Calculated properties

Si-terminated ZrSi2(021) with one Zr atom 1.1 Å below the surface replaced by Ir, axes labelled so that c < a < b by rev-vdW-DF2 -> height h of Ir above the top atoms of the bare surface -1.54 angstrom, shift of Ir from its lattice site 0.57 angstrom, nearest-neighbor Ir–Si distance 2.40 angstrom, Bader effective charge of Ir -1.26 e, largest shift in a host atom's position 0.66 angstrom
RuAl(110) slab with one Ir atom substituted at the Al site 4.2 Å below its Al/Ru-terminated surface by rev-vdW-DF2 -> height h of Ir above the top atoms of the bare surface -4.21 angstrom, shift of Ir from its lattice site 0.01 angstrom, nearest-neighbor Ir–Ru distance 2.61 angstrom, nearest-neighbor Ir–Al distance 2.97 angstrom, Bader effective charge of Ir -0.51 e, largest shift in a host atom's position 0.08 angstrom